ScBi2AlO6 [P-6m2] by LDA -> elastic constant C33 242.0 GPa, elastic constant C44 84.77 GPa, Poisson's ratio (Hill average) 0.355, longitudinal speed of sound in a polycrystal 5.652 km/s, transverse speed of sound in a polycrystal 2.677 km/s, elastic Debye temperature 377.3 K
GaAl3O6 [R3] by r2SCAN -> elastic constant C33 465.7 GPa, elastic constant C44 129.3 GPa, Poisson's ratio (Hill average) 0.256, longitudinal speed of sound in a polycrystal 9.766 km/s, transverse speed of sound in a polycrystal 5.593 km/s, elastic Debye temperature 897.0 K